DFT results

| Formula | Space group | Case | Functional | Remark | Result |
|---|---|---|---|---|---|
| ScVP2O8 | C2/m | neutral native vanadium interstitial, 36-atom host supercell | DFT-HSE06 | - | calculated widest gap near the Fermi level 1.990 eV; calculated gap between filled and empty levels 0.195 eV; net spin moment of the cell 11 μB; largest spin moment on one atom 2.341 μB |
| Mg2Au9 | C2/m | - | DFT-PBEsol | - | lowest optical phonon at the zone centre (negative if imaginary) 54.86 cm⁻¹ |
| Ge3Se4 | C2/m | - | PBEsol+D3 | - | density of states within about 0.2 eV of the Fermi level 0.344 states/eV per atom |
| Y5Zr3N8 | R-3m | neutral point defect V_N (next to 4 Y and 2 Zr), 32-atom host supercell | DFT-PBEsol | - | density of states within about 0.4 eV of the Fermi level 0.241 states/eV per atom |
| SrBi2HfO6 | R3 | - | revTPSS | - | calculated widest gap near the Fermi level 3.210 eV; calculated gap between filled and empty levels 3.210 eV |
| Fr2RbNbTe4 | I-42m | (100) face, 18.4 Å slab | HSEsol | doubtful: the cells may differ in a second way, such as a distortion that only some of them made, so their differences needn't come from the stated change | electron affinity 3.40 eV |
| KSnH | P21/m | (010) face, 9.2 Å slab | DFT-HSE06 | - | electron affinity 2.56 eV |
| Cs2LiFeCl6 | - | (110) film, about 14 Å thick, with I for the outermost Cl | DFT-HSE06 | - | density of states within about 0.2 eV of the Fermi level 0.114 states/eV per atom; spin polarisation near the Fermi level -64.67 %; largest spin moment on one atom 4.175 μB |
| Ga2I3 | P21/c | (100) face, 12.8 Å slab | DFT-HSE06 | - | calculated band gap 2.90 eV |
| Mg2GeO4 | Fd-3m | Sr substituting for Mg, 1 in 8 | DFT-HSE06 | doubtful: it includes the strain energy of another functional's geometry | substitution energy 2.35 eV |
| MnIr3 | Pm-3m | (111) face, 4.4 Å slab | r2SCAN+SOC | - | surface energy 2.15 J/m2 |
| RbBrCl2 | R-3m | - | DFT-r2SCAN | - | lattice constant a 6.043 Å; lattice constant c 11.66 Å |
| FeRhSe2 | P-4m2 | 2D slab, 1-layer-thick film | r2SCAN+D3(BJ) | - | work function 4.14 eV |
| Ru6NiAl7 | R-3 | Zn substituting for Al (next to 1 Ni and 7 Ru), 1 in 14 | optB88-vdW | doubtful: it includes the strain energy of another functional's geometry | substitution energy 1.62 eV |
| GaAlAsSb | Pmm2 | (010) face, 6.3 Å slab | WC | doubtful | work function 4.72 eV |
| La2Ta4SiGe3C2 | I4mm | - | DFT-r2SCAN | - | density of states within about 0.4 eV of the Fermi level 0.510 states/eV per atom; energy of mixing from LaTa2Si2C and LaTa2Ge2C in the P4/mmm structure -1.321 meV/atom |
| YZrP2 | R-3m | neutral point defect P_i, 28 atoms per supercell, pure elements as reference | DFT-r2SCAN | - | formation energy 3.56 eV |
| ZrWSi | Pnma | - | DFT-r2SCAN | - | density of states within about 0.4 eV of the Fermi level 0.386 states/eV per atom |
| Pt4Cu3Al3 | P1 | neutral point defect V_Pt (next to 3 Al, 5 Cu and 3 Pt), 30-atom host supercell | SOGGA11 | - | density of states within about 0.4 eV of the Fermi level 0.396 states/eV per atom |
| MoGeO4 | I41md | (110) surface, 6.8 Å film | DFT-PBEsol | - | surface energy 0.83 J/m2 |
| HgZn2SSe2 | Cm | - | WC | - | formation energy -0.53 eV/atom |
| CoPt4 | - | (10-11) slab, parent-cubic {733} orientation, with a thickness of about 7 Å | DFT-r2SCAN | - | density of states within about 0.2 eV of the Fermi level 1.246 states/eV per atom; spin polarisation near the Fermi level -27.33 %; largest spin moment on one atom 2.232 μB |
| ScTaO4 | P21 | point defect N_O (site 4 of 4), with 6.25% nitrogen | DFT-r2SCAN | - | lattice constant a 5.016 Å; lattice constant b 5.078 Å; lattice constant c 5.278 Å; change in volume per atom 1.000 % |
| La6Ag5Al | - | (010) slab, parent-cubic {110} orientation, with a thickness of about 8 Å | PBEsol+D3(BJ) | - | work function 3.08 eV |